Calculated properties

Within r²SCAN+rVV10, Na4Al3Si3O12(OH) (R3c) is found to have a shear modulus μ of 28 GPa and a Young's modulus of elasticity of 73 GPa. Within the study of doping limits (r²SCAN, against HSE06's band edges), Sc2Ti2O7 (C2/m) is found to have an n-type doping limit below the conduction band minimum of 0.30 eV and a p-type dopability limit above the valence band edge of 2.16 eV. Within r²SCAN+rVV10, a (103)-oriented surface of ZnGaPbSb3 (Imm2) is found to have an E_surf of 0.54 J/m^2. N at an interstitial site in Hf5Si4 (P4_12_12) was studied in DFT-r2SCAN, where its binding energy (BE) of one additional N atom equals 1.33 eV, its excess volume of the cell with one added N atom over the pristine cell equals 5.6 Å3 and its change in total cell magnetisation on addition of one nitrogen atom equals 0.00 μ_B.